DFT results

According to r²SCAN + spin-orbit coupling, C12H15ClN2O2S in P-1 has a valence-band spin-splitting energy of 0.00 meV, a spin-splitting parameter α of the valence band of 0.00 eV Å, a conduction-band spin splitting of 0.00 meV and a spin-splitting parameter α of the conduction band of 0.00 eV Å.
According to r²SCAN + spin-orbit coupling, Sn2SrTe3 in Immm has a valence-band spin-splitting energy of 0.00 meV, a spin-splitting parameter α of the valence band of 0.00 eV Å, a conduction-band spin splitting of 0.00 meV and a spin-splitting parameter α of the conduction band of 0.00 eV Å.
At the r²SCAN + spin-orbit coupling level, Ce2CaCs2S6 in C2/m shows a valence-band spin-splitting energy of 0.00 meV, a spin-splitting parameter α of the valence band of 0.00 eV Å, a conduction-band spin splitting of 0.00 meV and a spin-splitting parameter α of the conduction band of 0.00 eV Å.
At the r²SCAN + spin-orbit coupling level, VRb2SeS2 in C2/m shows a valence-band spin-splitting energy of 0.00 meV, a spin-splitting parameter α of the valence band of 0.00 eV Å, a conduction-band spin splitting of 0.00 meV and a spin-splitting parameter α of the conduction band of 0.00 eV Å.
According to r²SCAN + spin-orbit coupling, PtNa2Cl2F4 in C2/m has a valence-band spin-splitting energy of 0.00 meV, a spin-splitting parameter α of the valence band of 0.00 eV Å, a conduction-band spin splitting of 0.00 meV and a spin-splitting parameter α of the conduction band of 0.00 eV Å.
At the r²SCAN + spin-orbit coupling level, C11H14ClN3O2S in P-1 shows a valence-band spin-splitting energy of 0.00 meV, a spin-splitting parameter α of the valence band of 0.00 eV Å, a conduction-band spin splitting of 0.00 meV and a spin-splitting parameter α of the conduction band of 0.00 eV Å.
At the r²SCAN + spin-orbit coupling level, CsLi2TeI in I4mm shows a valence-band spin-splitting energy of 0.00 meV and a conduction-band spin splitting of 0.00 meV.
At the r²SCAN + spin-orbit coupling level, BaSnTeO6 in P-31c shows a valence-band spin-splitting energy of 0.00 meV, a spin-splitting parameter α of the valence band of 0.00 eV Å, a conduction-band spin splitting of 0.00 meV and a spin-splitting parameter α of the conduction band of 0.00 eV Å.